With LAK on r2SCAN geometries, we obtain for an In atom (neighbours O at 2.09, 2.09, 2.13, 2.23 and 2.40 Å; nearest metal Zn at 3.02 Å; 5.68 Å from the defect) at an O vacancy (charge +1; the missing O was bonded to 1 Ga and 2 Zn; nearest metals Zn at 1.8 Å, Ga at 1.8 Å, Ga at 2.8 Å, Zn at 2.9 Å and Zn at 3.4 Å) in amorphous indium gallium zinc oxide with an atomic ratio of In:Ga:Zn = 1:3:6 (remark: a learned potential made the glass; it may ionize in a larger cell; this form is never the stable one in HSE06) a spin-up minus spin-down s-electron count in the atomic PAW sphere of 0.002 electrons, an α minus β p-electron population in the atom's PAW sphere of 0.000 electrons and a spin-up minus spin-down d occupation in the atom's PAW sphere of 0.000 electrons.

Calculations on an In atom (neighbours O at 2.05, 2.09, 2.19 and 2.20 Å; nearest metal Zn at 3.05 Å; 4.39 Å from the defect) at an O vacancy (charge +1; the missing O was bonded to 2 In, 1 Ga and 1 Zn; nearest metals Zn at 2.2 Å, In at 2.2 Å, In at 2.4 Å, Ga at 2.8 Å and Zn at 3.2 Å) in am-InGaZnO4 with DFT (r2SCAN) (remark: a learned potential made the glass; it may ionize in a larger cell; this form is never the stable one in HSE06) yield a spin-up minus spin-down s-electron count in the atomic PAW sphere of 0.005 electrons, an α minus β p-electron population in the atom's PAW sphere of 0.002 electrons and a spin-up minus spin-down d occupation in the atom's PAW sphere of 0.001 electrons.

With LAK on r2SCAN geometries, we obtain for a Ga atom (neighbours O at 1.82, 1.82 and 1.83 Å; nearest metal Zn at 2.84 Å; 1.92 Å from the defect) with the most spin in its sphere at an O vacancy (charge +1; the missing O was bonded to 2 Ga and 1 Zn; nearest metals Ga at 1.8 Å, Ga at 1.9 Å, Zn at 2.7 Å, Ga at 3.5 Å and Zn at 3.6 Å) in amorphous indium gallium zinc oxide with an atomic ratio of In:Ga:Zn = 1:3:2 (remark: a learned potential made the glass; this form is never the stable one in HSE06) a spin-up minus spin-down s-electron count in the atomic PAW sphere of 0.050 electrons, an α minus β p-electron population in the atom's PAW sphere of 0.073 electrons and a spin-up minus spin-down d occupation in the atom's PAW sphere of 0.010 electrons.

Calculations on an In atom (neighbours O at 2.06, 2.09, 2.09, 2.11 and 2.17 Å; nearest metal Ga at 2.99 Å; 3.77 Å from the defect) at interstitial H (charge 0; as H on metal; nearest metals Zn at 1.7 Å, Zn at 1.8 Å, In at 2.9 Å, In at 3.3 Å and In at 3.5 Å) in amorphous indium gallium zinc oxide with an atomic ratio of In:Ga:Zn = 2:1:2 with HSE06 on r2SCAN geometries (remark: a learned potential made the glass; the structure isn't a minimum in HSE06; this form is never the stable one in HSE06) yield a spin-up minus spin-down s-electron count in the atomic PAW sphere of -0.003 electrons, an α minus β p-electron population in the atom's PAW sphere of -0.001 electrons and a spin-up minus spin-down d occupation in the atom's PAW sphere of 0.002 electrons.

Calculations on an In atom (neighbours O at 2.10, 2.13, 2.16, 2.17 and 2.37 Å; nearest metal Zn at 3.14 Å; 4.16 Å from the defect) at an O vacancy (charge +1; the missing O was bonded to 3 In and 1 Zn; nearest metals Zn at 1.8 Å, In at 2.1 Å, In at 2.2 Å, In at 2.8 Å and Zn at 3.0 Å) in amorphous indium gallium zinc oxide with an atomic ratio of In:Ga:Zn = 5:1:3 with LAK on r2SCAN geometries (remark: a learned potential made the glass; it may ionize in a larger cell; this form is never the stable one in HSE06) yield a spin-up minus spin-down s-electron count in the atomic PAW sphere of 0.005 electrons, an α minus β p-electron population in the atom's PAW sphere of 0.001 electrons and a spin-up minus spin-down d occupation in the atom's PAW sphere of 0.000 electrons.

With DFT (r2SCAN), we obtain for a Zn atom (neighbours O at 1.86, 1.91 and 1.99 Å; H at 1.71 Å; nearest metal Zn at 2.69 Å; 1.71 Å from the defect) at interstitial H (charge 0; as H on metal; nearest metals Zn at 1.7 Å, Zn at 1.8 Å, Zn at 2.1 Å, Zn at 3.5 Å and Ga at 3.5 Å) in amorphous indium gallium zinc oxide with an atomic ratio of In:Ga:Zn = 2:1:3 (remark: a learned potential made the glass; the structure isn't a minimum in HSE06; this form is never the stable one in HSE06) a spin-up minus spin-down s-electron count in the atomic PAW sphere of -0.005 electrons, an α minus β p-electron population in the atom's PAW sphere of 0.012 electrons and a spin-up minus spin-down d occupation in the atom's PAW sphere of 0.042 electrons.

With LAK on r2SCAN geometries, we obtain for an O atom (neighbours Zn at 1.92 Å (which has 4 O), Zn at 1.97 Å (4 O), In at 2.09 Å (5 O), Zn at 2.19 Å (5 O); 2.55 Å from the defect) at interstitial H (charge 0; as H on metal; nearest metals Zn at 1.7 Å, Zn at 1.8 Å, In at 2.4 Å, Zn at 3.2 Å and In at 3.3 Å) in amorphous indium zinc oxide with an atomic In:Zn ratio of 1:1 (remark: a learned potential made the glass; the structure isn't a minimum in HSE06; this form is never the stable one in HSE06) a spin-up minus spin-down s-electron count in the atomic PAW sphere of 0.003 electrons and an α minus β p-electron population in the atom's PAW sphere of 0.139 electrons.

With HSE06 on r2SCAN geometries, we obtain for an In atom (neighbours O at 2.15, 2.18, 2.19, 2.23, 2.23 and 2.32 Å; nearest metal Zn at 3.15 Å; 3.06 Å from the defect) at interstitial H (charge 0; as H on metal; nearest metals Zn at 2.0 Å, In at 2.2 Å, Zn at 2.6 Å, In at 2.8 Å and In at 3.1 Å) in amorphous indium gallium zinc oxide with an atomic ratio of In:Ga:Zn = 4:1:1 (remark: a learned potential made the glass; the structure isn't a minimum in HSE06; this form is never the stable one in HSE06) a spin-up minus spin-down s-electron count in the atomic PAW sphere of -0.001 electrons, an α minus β p-electron population in the atom's PAW sphere of -0.001 electrons and a spin-up minus spin-down d occupation in the atom's PAW sphere of 0.000 electrons.

With DFT (r2SCAN), we obtain for a Ga atom (neighbours O at 1.91, 1.92, 1.94, 1.96 and 1.97 Å; nearest metal Ga at 3.15 Å; 4.36 Å from the defect) at an O vacancy (charge +1; the missing O was bonded to 4 Ga; nearest metals Ga at 1.9 Å, Ga at 2.2 Å, Ga at 2.3 Å, Ga at 2.4 Å and Ga at 3.5 Å) in amorphous indium gallium oxide with an atomic In:Ga ratio of 1:5 (remark: a learned potential made the glass; it may ionize in a larger cell; this form is never the stable one in HSE06) a spin-up minus spin-down s-electron count in the atomic PAW sphere of 0.009 electrons, an α minus β p-electron population in the atom's PAW sphere of 0.003 electrons and a spin-up minus spin-down d occupation in the atom's PAW sphere of 0.001 electrons.

With HSE06 on r2SCAN geometries, we obtain for a Ga atom (neighbours O at 1.83, 1.88, 1.94 and 2.08 Å; nearest metal Ga at 2.72 Å; 1.84 Å from the defect) at an O vacancy (charge +1; the missing O was bonded to 2 Ga and 1 Zn; nearest metals Ga at 1.6 Å, Ga at 1.8 Å, Zn at 2.5 Å, Ga at 3.0 Å and Zn at 3.3 Å) in amorphous gallium zinc oxide with an atomic Ga:Zn ratio of 1:1 (remark: a learned potential made the glass; this form is never the stable one in HSE06) a spin-up minus spin-down s-electron count in the atomic PAW sphere of 0.022 electrons, an α minus β p-electron population in the atom's PAW sphere of 0.046 electrons and a spin-up minus spin-down d occupation in the atom's PAW sphere of 0.018 electrons.

Calculations on an In atom (neighbours O at 2.02, 2.06, 2.07 and 2.19 Å; nearest metal In at 3.14 Å; 4.83 Å from the defect) at an O vacancy (charge +1; the missing O was bonded to 1 In, 1 Ga and 1 Zn; nearest metals In at 1.5 Å, Zn at 2.1 Å, Zn at 2.8 Å, Ga at 3.2 Å and Ga at 3.4 Å) in amorphous indium gallium zinc oxide with an atomic ratio of In:Ga:Zn = 4:2:3 with DFT (r2SCAN) (remark: a learned potential made the glass; this form is never the stable one in HSE06) yield a spin-up minus spin-down s-electron count in the atomic PAW sphere of 0.004 electrons, an α minus β p-electron population in the atom's PAW sphere of 0.003 electrons and a spin-up minus spin-down d occupation in the atom's PAW sphere of 0.001 electrons.

With HSE06 on r2SCAN geometries, we obtain for an In atom (neighbours O at 2.08, 2.09, 2.16, 2.18 and 2.25 Å; nearest metal Ga at 3.18 Å; 4.52 Å from the defect) at an O vacancy (charge +1; the missing O was bonded to 1 In, 2 Ga and 1 Zn; nearest metals Ga at 1.8 Å, In at 1.9 Å, Ga at 2.5 Å, Zn at 2.6 Å and Ga at 3.8 Å) in amorphous indium gallium zinc oxide with an atomic ratio of In:Ga:Zn = 1:2:1 (remark: a learned potential made the glass; this form is never the stable one in HSE06) a spin-up minus spin-down s-electron count in the atomic PAW sphere of 0.003 electrons, an α minus β p-electron population in the atom's PAW sphere of 0.001 electrons and a spin-up minus spin-down d occupation in the atom's PAW sphere of 0.000 electrons.

With DFT (r2SCAN), we obtain for a Ga atom (neighbours O at 1.82, 1.84, 1.89 and 1.91 Å; nearest metal Ga at 2.82 Å; 5.13 Å from the defect) at an O vacancy holding one H (charge 0; as H on metal; the missing O was bonded to 3 Ga; nearest metals Ga at 1.9 Å, Ga at 2.0 Å, Ga at 2.4 Å, Ga at 3.4 Å and Ga at 3.6 Å) in am-Ga2O3 (remark: a learned potential made the glass; it may ionize in a larger cell; this form is never the stable one in HSE06) a spin-up minus spin-down s-electron count in the atomic PAW sphere of 0.007 electrons, an α minus β p-electron population in the atom's PAW sphere of 0.001 electrons and a spin-up minus spin-down d occupation in the atom's PAW sphere of 0.000 electrons.

Calculations on an In atom (neighbours O at 2.08, 2.13, 2.17, 2.18, 2.25 and 2.36 Å; nearest metal Ga at 2.98 Å; 6.02 Å from the defect) at an O vacancy holding one H (charge 0; as H on metal; the missing O was bonded to 2 In and 1 Ga; nearest metals Ga at 1.6 Å, In at 2.2 Å, In at 2.7 Å, Ga at 3.1 Å and Ga at 3.4 Å) in amorphous indium gallium oxide with an atomic In:Ga ratio of 1:2 with HSE06 on r2SCAN geometries (remark: a learned potential made the glass; this form is never the stable one in HSE06) yield a spin-up minus spin-down s-electron count in the atomic PAW sphere of 0.008 electrons, an α minus β p-electron population in the atom's PAW sphere of 0.005 electrons and a spin-up minus spin-down d occupation in the atom's PAW sphere of 0.002 electrons.

Calculations on an In atom (neighbours O at 2.04, 2.06, 2.13, 2.18 and 2.27 Å; nearest metal Ga at 3.01 Å; 5.11 Å from the defect) at an O vacancy (charge +1; the missing O was bonded to 2 In and 1 Ga; nearest metals In at 2.0 Å, Ga at 3.1 Å, In at 3.1 Å, Ga at 3.2 Å and Ga at 3.2 Å) in amorphous indium gallium oxide with an atomic In:Ga ratio of 1:1 with DFT (r2SCAN) (remark: a learned potential made the glass; this form is never the stable one in HSE06) yield a spin-up minus spin-down s-electron count in the atomic PAW sphere of 0.004 electrons, an α minus β p-electron population in the atom's PAW sphere of 0.002 electrons and a spin-up minus spin-down d occupation in the atom's PAW sphere of 0.001 electrons.

With HSE06 on r2SCAN geometries, we obtain for a Zn atom (neighbours O at 1.91, 1.92 and 1.95 Å; nearest metal Zn at 2.69 Å; 2.02 Å from the defect) at an O vacancy (charge +1; the missing O was bonded to 1 In and 4 Zn; nearest metals Zn at 2.0 Å, Zn at 2.0 Å, Zn at 2.0 Å, In at 2.5 Å and Zn at 2.7 Å) in amorphous indium zinc oxide with an atomic In:Zn ratio of 1:5 (remark: a learned potential made the glass; it may ionize in a larger cell; this form is never the stable one in HSE06) a spin-up minus spin-down s-electron count in the atomic PAW sphere of 0.028 electrons, an α minus β p-electron population in the atom's PAW sphere of 0.037 electrons and a spin-up minus spin-down d occupation in the atom's PAW sphere of 0.008 electrons.